Compound  Symmetry  Case  Theory  Remark  Result  experiment
CoPt3  Pm-3m  +3.6% shear strain between [110] and [001]  DFT (LDA)  -  density of electronic states g(E) within roughly 0.2 eV on either side of the Fermi level 1.360 states/eV per atom; Fermi-surface average of v$_F$ 3.282 10⁵ m/s; spin polarization around the Fermi energy -38.89 %; highest spin moment of any atom 1.721 μB; elastic strain energy 7.626 meV/atom; τ 4.980 GPa  unstrained CoPt3 (L1_2 ordered, Pm-3m): ordered moment = 1.64 μB (for Co, bulk, chemically ordered, polarized neutron scattering)
NbIr3  P63/mmc  -  DFT-HSE06  -  density of electronic states g(E) within roughly 0.2 eV on either side of the Fermi level 0.275 states/eV per atom  -
Ba2Zn4Bi3P  C222  +1.5% biaxial strain in the (001) plane  DFT-PBEsol  doubtful  density of electronic states g(E) within roughly 0.2 eV on either side of the Fermi level 0.240 states/eV per atom; elastic strain energy 3.687 meV/atom  -
Nb$_4$Cu$_3$  P6/mmm, hexagonal  -  DFT-PBEsol  -  density of electronic states g(E) within roughly 0.2 eV on either side of the Fermi level 0.912 states/eV per atom; shear modulus (VRH average) 74.82 GPa; Young's modulus E in the Hill approximation 198.2 GPa; stiffness matrix element C11 284.2 GPa; stiffness matrix element C12 167.6 GPa; stiffness matrix element C13 102.7 GPa  -
Ta$_3$Cr  P4/mmm, tetragonal  -  optPBE-vdW  -  density of electronic states g(E) within roughly 0.2 eV on either side of the Fermi level 1.293 states/eV per atom; Fermi-surface average of v$_F$ 4.179 10⁵ m/s  -
RbTaF3  Pm-3m  -2.25% biaxial strain in the (001) plane  AM05  -  density of electronic states g(E) within roughly 0.2 eV on either side of the Fermi level 1.019 states/eV per atom  -
MgYAg2Si2  P-3m1  -  DFT-PBEsol  -  density of electronic states g(E) within roughly 0.2 eV on either side of the Fermi level 0.313 states/eV per atom; shear modulus (VRH average) 46.49 GPa; Young's modulus E in the Hill approximation 119.4 GPa; stiffness matrix element C11 194.8 GPa; stiffness matrix element C12 75.84 GPa; stiffness matrix element C13 50.40 GPa  -
Sn$_3$Ge$_4$C  P3m1, trigonal  -1% [0001] uniaxial strain  DFT-PBEsol  -  density of electronic states g(E) within roughly 0.2 eV on either side of the Fermi level 0.127 states/eV per atom; elastic strain energy 1.022 meV/atom; uniaxial stress σ (positive in tension) -1.390 GPa  -
Ti$_3$RePd$_2$  P4/mmm, tetragonal  -  r²SCAN+rVV10  -  density of electronic states g(E) within roughly 0.2 eV on either side of the Fermi level 0.912 states/eV per atom  -
Y$_4$Rh$_3$Pd  P4/mmm, tetragonal  -  rMS-RPBEl  -  density of electronic states g(E) within roughly 0.2 eV on either side of the Fermi level 0.540 states/eV per atom  -
AgCu$_2$AlS$_4$  I$\bar{4}$2m, tetragonal  -  BEEF-vdW  -  density of electronic states g(E) within roughly 0.2 eV on either side of the Fermi level 0.833 states/eV per atom  -
BaAu$_2$Sb$_2$  P2$_1$/m, monoclinic  -  DFT-HSE06  -  density of electronic states g(E) within roughly 0.2 eV on either side of the Fermi level 0.292 states/eV per atom  -
ScIrGa  P-6m2  -  DFT (LDA)  -  density of electronic states g(E) within roughly 0.2 eV on either side of the Fermi level 0.589 states/eV per atom; Fermi-surface average of v$_F$ 4.670 10⁵ m/s  -
PtAg3  Pm-3m  at 8 GPa  vdW-DF2  -  density of electronic states g(E) within roughly 0.2 eV on either side of the Fermi level 0.267 states/eV per atom; Fermi-surface average of v$_F$ 9.010 10⁵ m/s  -
ScIr2Ga  Fm-3m  -  DFT-PBEsol  -  density of electronic states g(E) within roughly 0.2 eV on either side of the Fermi level 0.100 states/eV per atom  -
NbWTiC$_3$  P3m1, trigonal  -  DFT-r2SCAN  -  density of electronic states g(E) within roughly 0.2 eV on either side of the Fermi level 0.441 states/eV per atom  -
La$_3$YO  Pm$\bar{3}$m, cubic  at p = 1 GPa  r²SCAN+SOC  -  density of electronic states g(E) within roughly 0.2 eV on either side of the Fermi level 0.778 states/eV per atom  -
WNbSiGe  Pmm2, orthorhombic  -  v2-sregTM  -  density of electronic states g(E) within roughly 0.2 eV on either side of the Fermi level 0.549 states/eV per atom  -
VNbP$_2$  P$\bar{3}$m1, trigonal  -  r²SCAN-L  -  density of electronic states g(E) within roughly 0.2 eV on either side of the Fermi level 0.599 states/eV per atom; Fermi-surface average of v$_F$ 2.524 10⁵ m/s  -
Sc4AsS4  I4/m  -  SCAN  -  density of electronic states g(E) within roughly 0.2 eV on either side of the Fermi level 0.284 states/eV per atom  -
TaSe2  R-3m  -  rVV10+SOC  -  density of electronic states g(E) within roughly 0.2 eV on either side of the Fermi level 0.608 states/eV per atom  -
Mn$_2$N  Pnnm, orthorhombic  -  DFT-PBEsol  -  density of electronic states g(E) within roughly 0.2 eV on either side of the Fermi level 0.817 states/eV per atom; spin polarization around the Fermi energy 7.25 %; shear modulus (VRH average) 114.0 GPa; Young's modulus E in the Hill approximation 294.8 GPa; highest spin moment of any atom 1.677 μB; polycrystalline Poisson's ratio ν (Hill average) 0.293  Mn2N (ξ-Fe2N type, Pbcn): ordered moment = 1.4 μB (for Mn, 230 K, neutron diffraction)
GaB3N2Sb2  Imm2  -  r²SCAN+D4  -  density of electronic states g(E) within roughly 0.2 eV on either side of the Fermi level 0.193 states/eV per atom  -
ScAl$_2$Si  I4/mmm, tetragonal  -  DFT-PBEsol  -  density of electronic states g(E) within roughly 0.2 eV on either side of the Fermi level 0.297 states/eV per atom; Fermi-surface average of v$_F$ 7.403 10⁵ m/s; shear modulus (VRH average) 73.79 GPa; Young's modulus E in the Hill approximation 176.5 GPa; stiffness matrix element C11 173.9 GPa; stiffness matrix element C12 101.8 GPa  -